First-principles data

Within ωB97X-D3(BJ), the transition structure for gas-phase silyl-group transfer between MoO2I2 and SiHCl3 to form MoO2(SiCl3)I and HI (singlet-state reaction) is found to have a breaking molybdenum–iodine bond distance of 2.98 Å, a Mo–I Mayer BO (bond being broken) of 0.53, a breaking hydrogen–silicon bond distance of 2.09 Å, a H–Si Mayer BO (bond being broken) of 0.08, a Mo···Si separation in the nascent bond of 2.62 Å and a Mayer bond order of the incipient Mo···Si bond of 0.76. the gas-phase formation of MoOI4 and HCl from MoOClI3 and HI by protonolysis was studied in ωB97X-D3(BJ), where its length of the newly formed Mo–I bond in the first product equals 2.62 Å, its Mayer's bond order for the new molybdenum-iodine bond in the first-listed product equals 1.18, its q_Mo (Hirshfeld, product 1) equals 0.60 e, its H-Cl distance (new bond, second product) equals 1.28 Å and its Mayer bond order between the newly bonded H and Cl atoms in the second product equals 0.99.